KGdTe4 in P4/nbm, No. 125; r2SCAN+rVV10; maximum local spin magnetic moment μ_spin within a sphere 7.07 Bohr magnetons
CuMgPt2O6 in Cmmm, No. 65; r2SCAN+U; maximum local spin magnetic moment μ_spin within a sphere 0.60 Bohr magnetons
Rb3CoCl5 in I4/mcm, No. 140; r2SCAN+U+rVV10; maximum local spin magnetic moment μ_spin within a sphere 2.57 Bohr magnetons
VCoPd in C2/m, No. 12; r²SCAN; maximum local spin magnetic moment μ_spin within a sphere 1.59 Bohr magnetons
Mn2SnF8 in C2/m; r2SCAN+U; maximum local spin magnetic moment μ_spin within a sphere 4.25 Bohr magnetons
URh2B2C in I4/mmm; r²SCAN; maximum local spin magnetic moment μ_spin within a sphere 1.99 Bohr magnetons
MgVP2O7 in P-1, No. 2; r2SCAN+U; maximum local spin magnetic moment μ_spin within a sphere 2.27 Bohr magnetons
Cr2W3O12 in R-3, No. 148; r2SCAN+U; maximum local spin magnetic moment μ_spin within a sphere 2.39 Bohr magnetons
ZrMn4As2 in P42/mnm, No. 136; r²SCAN; maximum local spin magnetic moment μ_spin within a sphere 3.04 Bohr magnetons; mean spin-splitting energy over the uppermost 1 eV of the occupied bands 0.078 eV; mean spin splitting ⟨ΔE_s⟩ of the empty bands (lowest 1 eV) 0.075 eV; maximal spin polarization P of the charge current 6 %; energy of the lowest competing magnetic order relative to the lowest altermagnetic order 43 meV per magnetic atom
Sc2CrPd9 in P4/mmm, No. 123; r²SCAN; maximum local spin magnetic moment μ_spin within a sphere 3.46 Bohr magnetons
D023 MnPd3 in I4/mmm; r²SCAN; maximum local spin magnetic moment μ_spin within a sphere 4.20 Bohr magnetons [measured: ordered moment 4.1 μB (tetragonal, for Mn, 77 K)]
MnCu4Zn3 in R-3m, No. 166; r²SCAN; maximum local spin magnetic moment μ_spin within a sphere 3.87 Bohr magnetons
FeHf(SO4)3 in Cc; r2SCAN+U; maximum local spin magnetic moment μ_spin within a sphere 3.51 Bohr magnetons; mean spin-splitting energy over the uppermost 1 eV of the occupied bands 0.003 eV; mean spin splitting ⟨ΔE_s⟩ of the empty bands (lowest 1 eV) 0.015 eV; energy of the lowest competing magnetic order relative to the lowest altermagnetic order 1.3 meV per magnetic atom
Gd4SiCl6 in Pbam, No. 55; r2SCAN+rVV10; maximum local spin magnetic moment μ_spin within a sphere 7.07 Bohr magnetons; energy of the lowest competing magnetic order relative to the lowest altermagnetic order -9.7 meV per magnetic atom
SrBiMnSbO6 in Pc; r2SCAN+U; maximum local spin magnetic moment μ_spin within a sphere 4.20 Bohr magnetons; energy of the lowest competing magnetic order relative to the lowest altermagnetic order -1.7 meV per magnetic atom
MnFe(PO4)2 in P21/m, No. 11; r2SCAN+U; maximum local spin magnetic moment μ_spin within a sphere 3.99 Bohr magnetons
FeGaIrO6 in P-31c; r2SCAN+U; maximum local spin magnetic moment μ_spin within a sphere 4.01 Bohr magnetons; energy of the lowest competing magnetic order relative to the lowest altermagnetic order -60 meV per magnetic atom
Mn5Ga2Al in I4/mmm, No. 139; r²SCAN; maximum local spin magnetic moment μ_spin within a sphere 3.81 Bohr magnetons
Cu3Cr8GeS16 in R3m, No. 160; r²SCAN; maximum local spin magnetic moment μ_spin within a sphere 2.75 Bohr magnetons
SrMnIrP2 in I-4m2; r²SCAN; maximum local spin magnetic moment μ_spin within a sphere 2.99 Bohr magnetons
Sc6In5Sn in Immm, No. 71; r²SCAN; maximum local spin magnetic moment μ_spin within a sphere 0.45 Bohr magnetons
Mn2O(PO4) in C2/c, No. 15; r2SCAN+U; maximum local spin magnetic moment μ_spin within a sphere 4.13 Bohr magnetons; energy of the lowest competing magnetic order relative to the lowest altermagnetic order -14 meV per magnetic atom
La2Co2Cu in Immm; r²SCAN; maximum local spin magnetic moment μ_spin within a sphere 1.54 Bohr magnetons
KVOF3 in Pnma, No. 62; r2SCAN+U; maximum local spin magnetic moment μ_spin within a sphere 0.73 Bohr magnetons; mean spin-splitting energy over the uppermost 1 eV of the occupied bands 0.000 eV; mean spin splitting ⟨ΔE_s⟩ of the empty bands (lowest 1 eV) 0.001 eV; energy of the lowest competing magnetic order relative to the lowest altermagnetic order 0.0 meV per magnetic atom
FeNb2S4 in P-3m1; r2SCAN+rVV10; maximum local spin magnetic moment μ_spin within a sphere 3.14 Bohr magnetons
Na3Ba2NpSe6 in C2/m; r2SCAN+rVV10; maximum local spin magnetic moment μ_spin within a sphere 2.66 Bohr magnetons
Ca2OsIO6 in C2/m, No. 12; r²SCAN; maximum local spin magnetic moment μ_spin within a sphere 0.35 Bohr magnetons
Sc4V2O9 in P-3c1, No. 165; r2SCAN+U; maximum local spin magnetic moment μ_spin within a sphere 1.52 Bohr magnetons; energy of the lowest competing magnetic order relative to the lowest altermagnetic order -2.9 meV per magnetic atom
V4Mn5Zn in P4/mmm, No. 123; r²SCAN; maximum local spin magnetic moment μ_spin within a sphere 3.31 Bohr magnetons
Sr3OsO6 in P-1, No. 2; r²SCAN; maximum local spin magnetic moment μ_spin within a sphere 0.86 Bohr magnetons
La5Mn2B6 in R-3m, No. 166; r²SCAN; maximum local spin magnetic moment μ_spin within a sphere 2.73 Bohr magnetons
Y5FeAg2 in Pbam; r²SCAN; maximum local spin magnetic moment μ_spin within a sphere 2.27 Bohr magnetons; mean spin-splitting energy over the uppermost 1 eV of the occupied bands 0.027 eV; mean spin splitting ⟨ΔE_s⟩ of the empty bands (lowest 1 eV) 0.028 eV; energy of the lowest competing magnetic order relative to the lowest altermagnetic order 0.1 meV per magnetic atom